First-principles data

Within HSE06, K₄CaSi₂S₆ (space group C2, #5) is found to have an average volume per atom of 26.2 Å³/atom.
Within HSE06, Cd₃₀SnSe₂₁S₁₁ (space group Cm, #8) is found to have a computed VBM–CBM gap of 1.42 eV.
Within r²SCAN, Si₂OSe₃ (space group P-4n2, #118) is found to have an E_f of -1.07 eV/atom.
Within r2SCAN+D4, TaTe₂ (space group C2/m, #12) is found to have a shear modulus G of 24 GPa and an elastic modulus (E) of 60 GPa.
Within DD-RSH-CAM with spin-orbit coupling, KSbF₅ (space group P1, #1) is found to have a computed DD-RSH-CAM E_g(min. direct) − E_g(fundamental) of 0.06 eV.
LiYAlPN₄ (space group I-4, #82) was studied in r2SCAN+U ΔSCF, scaled to measurement, where its first 4f-to-5d absorption energy E_abs of Ce(III) equals 2.66 eV and its Ce³⁺ 5d → 4f emission band position equals 2.48 eV.
Within r²SCAN, carobbiite (KF) is found to have a fraction of the positive contribution to thermal expansion canceled by modes with negative Grüneisen parameters at 300 K (r2SCAN) of 5 %.
NaBi7Cu7RuO8Se8 (space group Pm) was studied in HSEsol (remark: the magnetic order is undecided), where its largest site-resolved magnetic moment equals 2.46 Bohr magnetons and its net magnetization equals 0.00 T.